## BaNbO6SrTi (Pmmm)
rSCAN results
remark: doubtful: it includes the strain energy of another functional's geometry
energy relative to the composition-weighted average of Sr2TiNbO6 and Ba2TiNbO6 in their P4/mmm forms: 2.291 meV atom⁻¹